At the GGA-PBEsol level, a nitrogen dopant on a sulfur site (site 1 of 4) in trigonal MgZn5S4Te2 [P3m1] (with 25% nitrogen) shows a lattice parameter a of 3.958 Å, a unit-cell parameter c of 19.91 Å, a ⟨d⟩ from the doped site to its 4 NNs of 2.319 Å and a change in average atomic volume of -4.251 %.

At the GGA-PBE level, a neutral missing potassium atom in perovskite KMgF3 (35-atom simulation cell, with respect to the elemental phases) (remark: doubtful: it includes the strain energy of another functional's geometry) shows a ΔEf of 6.3 eV.

According to EAM (force field), monoclinic MoAg [P2_1/m] (remark: doubtful) has a bulk modulus K of 125 GPa.

According to PBE+D3, a neutral Se vacancy in AuGaGeSe4 [I-4] (35-atom cell, from the pure elements) (remark: doubtful: it includes the strain energy of another functional's geometry) has a ΔEf of 1.6 eV.

According to GGA-PBE, a zirconium dopant on a hafnium site in hexagonal Hf2S [P6_3/mmc] (substituted fraction x = 1/16) has an energy of substitution of -0.1 eV.

At the SevenNet-l3i5 (machine-learned potential) level, monoclinic HfZrCoNi3Si4 [P2] shows a polycrystalline transverse sound velocity of 2.731 km s⁻¹ and a Debye characteristic temperature from elastic data of 383.3 K.

According to MACE-MPA-0 (machine-learned potential), the (100) face of tetragonal SnSiO4 [I-4] (10.5 Å thick film) has a surface energy σ of 0.7 J m⁻².

According to PET-OMat-S (machine-learned potential), a neutral Ge vacancy (site 4 of 5) in SnGe5N8 [Pm] (28-atom cell, from the pure elements) has a ΔEf of 8.7 eV.

At the GGA-PBE level, Zr2Pt2Si3Ge [Pm] shows a formation energy per atom of -0.7 eV atom⁻¹.

At the PET-OMat-S+D3(BJ) (machine-learned potential) level, an atomically thin sheet of monoclinic SnSSe [Cm] (thickness 1 layer) shows a cleavage energy Ecl of 0.3 J m⁻².

According to vdW-DF-cx, a neutral Rb-on-Au antisite in RbAuSe [Cmcm] (under +1.5% of biaxial strain in the (001) plane, 24-atom cell, from the pure elements) (remark: doubtful: it includes the strain energy of another functional's geometry) has a ΔEf of -0.4 eV.

According to HSE06@PBE, the (010) face of orthorhombic HfSiO4 [Cmmm] (6.5 Å thick film) has a computed E_gap of 4.0 eV. As measured, bulk HfSiO4 (amorphous) has a band gap of 6.0 eV.

At the r²SCAN level, the (111) face of diamond-cubic Ge [Fd-3m] (16.6 Å thick hydrogen-passivated film) (remark: doubtful: it includes the strain energy of another functional's geometry) shows an E_surf with the bulk solid and H2 molecules as reference states of 0.291 J m⁻².

At the PBE+D3 level, the (10-10) face of wurtzite GaN (5.6 Å thick film) shows a computed E_gap of 1.9 eV. In experiments on bulk GaN (2H, P63mc), the band gap is 3.4 eV.

According to r²SCAN, neutral arsenic on the indium site in rhombohedral InGaNAs [R3m] (28-atom supercell) has a density of states N(E) averaged over approximately EF ± 0.4 eV of 0.057 states/eV per atom.

According to r²SCAN, a neutral I-on-Cl antisite in Li2ClI [R-3m] (28-atom cell, from the pure elements) (remark: doubtful: it includes the strain energy of another functional's geometry) has a ΔEf of 1.1 eV.